First-principles data

Crystal & Space group & Theory & Result \\
\hline
LaSbO & I4/mmm, #139 & r2SCAN & interband ε2 (0.5 eV) 5.1; interband ε2 (0.75 eV) 5.8; interband ε2 (1 eV) 13; interband ε2 (1.25 eV) 6.7; interband ε2 (1.5 eV) 3.0; interband ε2 (2 eV) 1.4 \\
La3CO2 & P-3m1 & r2SCAN & interband ε2 (3 eV) 3.4; interband ε2 (5 eV) 4.6 \\
La4As2PSe & P2/m & r2SCAN+rVV10 & interband ε2 (0.5 eV) 1.5; interband ε2 (0.75 eV) 0.35; interband ε2 (1 eV) 0.19; interband ε2 (1.25 eV) 0.35; interband ε2 (1.5 eV) 1.4; interband ε2 (2 eV) 5.8 \\
La2Mg3Rh2 & C2/m & r2SCAN & interband ε2 (0.5 eV) 57; interband ε2 (0.75 eV) 47; interband ε2 (1 eV) 34; interband ε2 (1.25 eV) 27; interband ε2 (1.5 eV) 20; interband ε2 (2 eV) 20 \\
Fr$_2$Hg$_3$Po$_2$ & C2/m, #12 & r2SCAN+rVV10 & interband ε2 (0.5 eV) 2.9; interband ε2 (0.75 eV) 3.3; interband ε2 (1 eV) 4.3; interband ε2 (1.25 eV) 6.2; interband ε2 (1.5 eV) 7.0; interband ε2 (2 eV) 8.1 \\
Mg$_7$Pt$_2$Au$_2$ & Imm2, #44 & r2SCAN & interband ε2 (3 eV) 7.0; interband ε2 (5 eV) 3.5 \\
Ba2Zn3Al5 & P-4m2 & r2SCAN & interband ε2 (0.5 eV) 53; interband ε2 (0.75 eV) 37; interband ε2 (1 eV) 23; interband ε2 (1.25 eV) 19; interband ε2 (1.5 eV) 25; interband ε2 (2 eV) 25 \\
La4SnS3 & I4/mmm & r2SCAN+rVV10 & interband ε2 (3 eV) 5.6; interband ε2 (5 eV) 5.5 \\